Ga1 Si3 Ti2 in Amm2 | DFT (r2SCAN) | G 108 GPa | E-modulus 256 GPa
As3 P1 Si2 Zn2 in C2 | DFT (r2SCAN) | G 51 GPa | E-modulus 127 GPa
Cs1 Se2 Te4 in P1 | r2SCAN+rVV10 | G 7 GPa | E-modulus 17 GPa
BaCaMgAs2 in Cmc21 | r2SCAN+rVV10 | G 30 GPa | E-modulus 75 GPa
Na2 S2 Zn1 in Ibam | DFT (r2SCAN) | G 16 GPa | E-modulus 41 GPa
Li2 O6 Sn1 Te1 in Pnn2 | DFT (r2SCAN) | G 64 GPa | E-modulus 162 GPa
Hf1 N1 Ti3 in Pmn21 | r2SCAN+rVV10 | G 65 GPa | E-modulus 170 GPa
I1 N1 Sr2 in R-3m | r2SCAN+rVV10 | G 30 GPa | E-modulus 74 GPa
Ru2NbAl in Fm-3m | DFT (r2SCAN) | G 135 GPa | E-modulus 342 GPa
Ga2 Mn1 O4 in Imma | r2SCAN+U | G 81 GPa | E-modulus 214 GPa
Bi1 In1 Mg2 N4 in Pmn21 | DFT (r2SCAN) | G 57 GPa | E-modulus 147 GPa
F6 Ni1 Sn1 in R-3 | r2SCAN+U | G 32 GPa | E-modulus 70 GPa
B2 K3 O12 Ta3 in P-62m | DFT (r2SCAN) | G 65 GPa | E-modulus 172 GPa
ZrAl2Si in I-4m2 | DFT (r2SCAN) | G 91 GPa | E-modulus 216 GPa
C2 Ge1 V3 in P63/mmc | DFT (r2SCAN) | G 122 GPa | E-modulus 304 GPa
Ge1 O8 Ti3 in P-43m | DFT (r2SCAN) | G 32 GPa | E-modulus 91 GPa